First-principles data

O diffusing along a symmetric Σ5 (310)[001] tilt boundary in BCC molybdenum by PBEsol (remark: the same calculation in r2SCAN missed its lab check) → substitutional oxygen energy relative to the most stable oxygen state there 1.30 eV, energy difference between interstitial O and the most stable state of O there 0.00 eV